| crystal | space group | case | method | mean nearest-neighbor separation [angstrom] | extent of the slab's atomic coordinates along the surface normal [angstrom] | shortest interatomic contact [angstrom] |
|---|---|---|---|---|---|---|
| trigonal NiTeSe | P3m1 | (11-20) slab, 7.4-Å-thick slab | GGA-PBEsol | 2.365 | 5.840 | 2.293 |
| zinc blende InSb | F-43m | (110) slab, 13.8-Å-thick slab | GGA-PBEsol | 2.814 | 12.13 | 2.800 |